## an α-In2Se3-type monolayer of Al2SeTe2 (Se-Al-Te-Al-Te from the bottom), relaxed from a polar start, fourfold metal below and sixfold above
DFT-LDA results
remark: not checked against measurements; rough, as the gap is nearly or fully closed; another form is lower than the polar one
thickness between the outermost atomic planes: 6.67 angstrom
middle anion height relative to the mean metal height, up positive: 0.420 angstrom
2D sheet polarization normal to the plane (positive toward the top): -11.12 pC/m
electrostatic potential jump across the slab, top minus bottom vacuum: -1.256 V

## AlInSe2Te monolayer (α-In2Se3 type, Se-Al-Te-In-Se bottom to top), relaxed from a polar starting structure with the fourfold-coordinated metal at the bottom and the sixfold-coordinated one on top
DFT-LDA results
remark: not checked against measurements; rough, as the gap is nearly or fully closed; the polar form is unstable; another form is lower than the polar one
thickness between the outermost atomic planes: 6.77 angstrom
middle anion height relative to the mean metal height, up positive: 0.307 angstrom
2D sheet polarization normal to the plane (positive toward the top): -10.73 pC/m
electrostatic potential jump across the slab, top minus bottom vacuum: -1.212 V